{"compound": "BaAs2O6", "space_group": "C2/c, no. 15", "method": "r²SCAN", "enthalpy of formation [eV per atom]": -1.91}
{"compound": "CmTeCl", "space_group": "P4/nmm", "method": "r²SCAN+rVV10", "enthalpy of formation [eV per atom]": -2.05}